Crystal; Space group; Case; Method; Remark; Result
zircon-type ZrSiO₄; -; La-on-Zr substitution complexed with a N-on-O substitution, charge 0, spin 1, about Cs symmetry, nucleus: O with 1 Si at 1.58 Å, 1 Zr at 2.15 Å and 1 La at 2.47 Å, 2.67 Å from the atom with the most spin; HSE06; the ground state is unsure; "¹⁷O A_iso -0.76 MHz; anisotropic part b of the ¹⁷O hyperfine interaction (A∥ = a_iso + 2b) -1.79 MHz; ¹⁷O quadrupolar coupling constant CQ -3.40 MHz; EFG asymmetry parameter η 0.14; net unpaired spin inside the atomic Voronoi polyhedron 0.030 electrons; p-orbital spin population in the atom's PAW sphere 0.027 electrons"
β-Ga₂O₃; -; Pd-on-Ga substitution, charge 0, spin 1/2, on the Ga site with 6 O at a mean 2.00 Å, about C1 symmetry, nucleus: O with 3 Ga at 1.85 to 2.02 Å and 1 Pd at 2.23 Å, 2.23 Å from the atom with the most spin; HSE06; -; "¹⁷O A_iso -73.5 MHz; anisotropic part b of the ¹⁷O hyperfine interaction (A∥ = a_iso + 2b) -20.1 MHz; ¹⁷O quadrupolar coupling constant CQ -2.49 MHz; EFG asymmetry parameter η 0.48; net unpaired spin inside the atomic Voronoi polyhedron 0.119 electrons; Ns↑ − Ns↓ in the atom's PAW sphere 0.009 electrons"
monoclinic ZrO2; P21/c; Os on Zr's site, charge +3, spin 1/2, about C1 symmetry, nucleus: O with 1 Os at 1.96 Å and 2 Zr at 2.16 to 2.17 Å, 1.96 Å from the atom with the most spin; HSE06; -; "¹⁷O A_iso -1.36 MHz; anisotropic part b of the ¹⁷O hyperfine interaction (A∥ = a_iso + 2b) -5.74 MHz; ¹⁷O quadrupolar coupling constant CQ -7.00 MHz; EFG asymmetry parameter η 0.24; net unpaired spin inside the atomic Voronoi polyhedron 0.019 electrons; p-orbital spin population in the atom's PAW sphere 0.009 electrons"
HfZrO4; Pc; Mg on Hf's site next to N on O's site, polar orthorhombic phase, Hf and Zr in alternate (001) planes, charge +2, spin 1/2, on the O site with 2 Hf and 1 Zr at a mean 2.11 Å, about C1 symmetry, nucleus: O with 2 Hf at 2.12 to 2.21 Å and 2 Zr at 2.13 to 2.29 Å, 2.56 Å from the atom with the most spin; r2SCAN on HSE06 geometries; in a test radical the isotropic part was over 25% off the all-electron value; "¹⁷O A_iso -6.73 MHz; anisotropic part b of the ¹⁷O hyperfine interaction (A∥ = a_iso + 2b) -3.13 MHz"
alpha-Al2O3; R-3c; C on Al's site next to Si on Al's site, charge -1, spin 1/2, about C1 symmetry, nucleus: O with 1 Si at 1.63 Å and 2 Al at 1.84 to 1.85 Å, 2.48 Å from the atom with the most spin; PBEsol on HSE06 geometries; -; "¹⁷O A_iso -6.68 MHz; anisotropic part b of the ¹⁷O hyperfine interaction (A∥ = a_iso + 2b) -3.68 MHz; ¹⁷O quadrupolar coupling constant CQ 4.36 MHz; net unpaired spin inside the atomic Voronoi polyhedron 0.020 electrons"
ferroelectric orthorhombic HfO₂; -; C-on-O substitution complexed with a C-on-O substitution, charge +1, spin 1/2, on the O site with 4 Hf at a mean 2.18 Å and the O site with 4 Hf at a mean 2.18 Å, about C1 symmetry, nucleus: O with 4 Hf at 2.12 to 2.26 Å, 2.82 Å from the atom with the most spin; PBEsol on HSE06 geometries; the electron may be partly the host's own; "¹⁷O A_iso -5.44 MHz; anisotropic part b of the ¹⁷O hyperfine interaction (A∥ = a_iso + 2b) -2.27 MHz; ¹⁷O quadrupolar coupling constant CQ -1.50 MHz; net unpaired spin inside the atomic Voronoi polyhedron 0.018 electrons"
MgO; Fm-3m; B on Mg's site next to N on O's site, charge +1, spin 1/2, about Cs symmetry, nucleus: O with 6 Mg at 2.08 to 2.18 Å, 2.93 Å from the atom with the most spin, mean of 2 alike; DD-PBE0 on HSE06 geometries; this charge is never the stable one; "¹⁷O A_iso -8.96 MHz; anisotropic part b of the ¹⁷O hyperfine interaction (A∥ = a_iso + 2b) -7.14 MHz; ¹⁷O quadrupolar coupling constant CQ -0.79 MHz; net unpaired spin inside the atomic Voronoi polyhedron 0.040 electrons"
antiferrodistortive SrTiO₃; -; Mo-on-Ti substitution, charge +1, spin 1/2, about C1 symmetry, nucleus: O with 1 Mo at 1.89 Å, 1 Ti at 2.10 Å and 2 Sr at 2.72 to 2.73 Å, 1.89 Å from the atom with the most spin; r2SCAN on HSE06 geometries; "some of the distortion may be the host's own; in a test radical the isotropic part was over 25% off the all-electron value"; "¹⁷O A_iso 2.64 MHz; anisotropic part b of the ¹⁷O hyperfine interaction (A∥ = a_iso + 2b) -1.31 MHz"